DFT results

Q: What does harmonic transition-state theory on RPBE//rev-vdW-DF2 give for the reaction H2* → 2 H* on Al-terminated θ-CuAl2(001) precovered with 21.9 H per nm² (1.46 nm² cell) (remark: the surface itself rearranges; the layer rearranges into a higher form than its reference, and a lower one may exist)?
A: The log10 of the backward rate constant in s⁻¹ (300 °C, per site at unit coverages) is 7.0 and the log10 of the reaction probability per collision from the gas (300 °C, if the layer doesn't block it) is -16.3.

Task: estimate the harmonic transition-state theory on r²SCAN+rVV10//rev-vdW-DF2 result for the reaction Ru(CH2CHCHCH2)(PhEt)* + O* → Ru(CH2CHCHCH2)* + cyclo[C(CH2CH3)(O)CHCHCHCHCH]* on Ru(0001) (PhEt: ethylbenzene) (remark: the same calculation in rev-vdW-DF2 missed its lab check on barriers; the saddle is only one stage's, and another may be higher; a lower path, on which other bonds change too, may exist; the barrier may be far too high, as the path may not begin at the reactant's lowest pose; the path may not begin at the reactant's pose; DFT didn't follow the whole path).
Answer: log10 of the backward rate constant in s⁻¹ (300 °C, per site at unit coverages) -1.9

Q: What does harmonic transition-state theory on r²SCAN+rVV10//rev-vdW-DF2 give for the reaction CH3C(CH3)CH3* → CH3C(CH2)CH3* + H* on Si-terminated tetragonal WSi2(112) precovered with 14.5 Si per nm² (1.24 nm² cell) (remark: the same calculation in rev-vdW-DF2 missed its lab check on clean surfaces' barriers; the surface itself rearranges; an adsorbed state may be short-lived; the layer rearranges into a lower form than its reference; the search may have missed a lower arrangement of the layer)?
A: The log10 of the backward rate constant in s⁻¹ (300 °C, per site at unit coverages) is -7.2.

Q: What does harmonic transition-state theory on rev-vdW-DF2 give for Al(CH3CH(CH2)CH3)3(ads) + CuI(ads) → Al(CH3CH(CH2)CH3)3I(ads) + Cu(ads) on η2-CuAl(001) with mixed Al/Cu termination, axes b < c < a (remark: this method missed its lab check on barriers; only an estimate, as no saddle converged)?
A: The log10 of the backward rate constant in s⁻¹ (300 °C, per site at unit coverages) is 12.2.

Task: estimate the harmonic transition-state theory on optB88-vdW//rev-vdW-DF2 result for the reaction SiFI* → SiI* + F* on Si/Ti-terminated C54-TiSi2(131) (axes a < b < c) (remark: the same calculation in rev-vdW-DF2 missed its lab check on barriers).
Answer: log10 of the backward rate constant in s⁻¹ (300 °C, per site at unit coverages) 5.6

Task: estimate the harmonic transition-state theory on optB88-vdW//rev-vdW-DF2 result for the reaction RhCl(CO)2* + B* → Rh(CO)2* + BCl* on Rh(111) (remark: the same calculation in rev-vdW-DF2 missed its lab check on barriers; a ligand is bound by another atom than usual).
Answer: log10 of the backward rate constant in s⁻¹ (300 °C, per site at unit coverages) 5.4

Task: estimate the harmonic transition-state theory on r²SCAN+rVV10//rev-vdW-DF2 result for the reaction CH3CH2I* → CH2CH2I* + H* on Mo(110) precovered with 5.3 I per nm² (1.12 nm² cell) (remark: the same calculation in rev-vdW-DF2 missed its lab check on clean surfaces' barriers; the layer rearranges into a higher form than its reference, and a lower one may exist; the barrier may be too high, as the path starts above the reactants' lowest state; the saddle is mainly another motion than the bond's breaking; further bonds break past the saddle).
Answer: log10 of the backward rate constant in s⁻¹ (300 °C, per site at unit coverages) 10.9

Q: What does harmonic transition-state theory on rev-vdW-DF2 give for the reaction MoCl5* + SiH3* → MoCl4* + SiH3Cl* on the Si-terminated Mo5Si3(110) surface (remark: this method missed its lab check on barriers; a bond is so stretched that an adsorbate may be little more than its pieces; a much lower path may exist; only an estimate, as no saddle converged; further bonds break past the saddle)?
A: The log10 of the backward rate constant in s⁻¹ (300 °C, per site at unit coverages) is -10.4.

Q: What does harmonic transition-state theory on RPBE//rev-vdW-DF2 give for the reaction Zr(N(CH3)2)3(Cp)* → Zr(N(CH3)2)3* + (Cp)* on Si-terminated ZrSi2(021) (axes c < a < b) (remark: the path may rise further; only an estimate, as no saddle converged)?
A: The log10 of the backward rate constant in s⁻¹ (300 °C, per site at unit coverages) is 6.0 and the log10 of the reaction probability per collision from the gas (300 °C) is -19.1.

Task: estimate the harmonic transition-state theory on RPBE//rev-vdW-DF2 result for the reaction SiH2I2* → SiH2I* + I* on Ru/Si-terminated CsCl-type RuSi(110) precovered with 14.4 Si per nm² (0.97 nm² cell) (remark: the surface itself rearranges).
Answer: log10 of the backward rate constant in s⁻¹ (300 °C, per site at unit coverages) -1.1

Q: What does harmonic transition-state theory on r²SCAN+rVV10//rev-vdW-DF2 give for SiH3CH3* → SiH2CH3* + H* over Si-terminated NiSi2(111) in the presence of 1.7 PF3 per nm² (1.15 nm² cell) (remark: the same calculation in rev-vdW-DF2 missed its lab check on clean surfaces' barriers; an adsorbed state may be short-lived)?
A: The log10 of the backward rate constant in s⁻¹ (300 °C, per site at unit coverages) is -2.3.

Q: What does harmonic transition-state theory on optB88-vdW//rev-vdW-DF2 give for the reaction SiH3CH3* → CH3* + SiH3* on Si-terminated PtSi(011) (axes b < a < c) precovered with 5.1 F per nm² (1.58 nm² cell) (remark: the same calculation in rev-vdW-DF2 missed its lab check on clean surfaces' barriers; the surface itself rearranges; the layer rearranges into a higher form than its reference, and a lower one may exist)?
A: The log10 of the backward rate constant in s⁻¹ (300 °C, per site at unit coverages) is -5.6.